Simulation summary

compound  symmetry  case  method  result
TaPd2  Cmcm  -0.8% biaxial strain in the (001) plane  LDA  mean density of states in a window of roughly ±0.2 eV centred on E_F 0.527 states/eV per atom; strain-induced change in total energy 2.923 meV/atom; avg. in-plane stress (+ = tension) -3.457 GPa
ordered Hf₀.₅Ti₀.₅C  Pmmn  -  PBEsol  mean density of states in a window of roughly ±0.2 eV centred on E_F 0.149 states/eV per atom; polycrystalline shear modulus in the Voigt-Reuss-Hill approximation 181.6 GPa; polycrystalline Young's modulus (Hill) 439.8 GPa; isotropic Poisson ratio (VRH) 0.211; longitudinal acoustic velocity (polycrystalline average) 7.278 km s⁻¹; polycrystalline shear wave velocity 4.404 km s⁻¹
WH  P6₃/mmc  -3% biaxial strain in the (0001) plane  PBEsol  mean density of states in a window of roughly ±0.2 eV centred on E_F 0.359 states/eV per atom; average Fermi velocity 4.966 10⁵ m/s; strain-induced change in total energy 31.35 meV/atom; avg. in-plane stress (+ = tension) -19.95 GPa
YRhCoP2  I-4m2  on the lattice of CaRhCoP2  PBEsol  mean density of states in a window of roughly ±0.2 eV centred on E_F 0.571 states/eV per atom; spin polarization near the Fermi level 14.01 %; largest single-site spin moment (m_max) 0.585 μB